First-principles data

KH7C3O3 in C2/m by r²SCAN+rVV10 → mh* along b 1.6 mₑ, effective hole mass along a direction 3° from the a axis 1.8 mₑ, hole effective mass at 3° from the c* axis 21 mₑ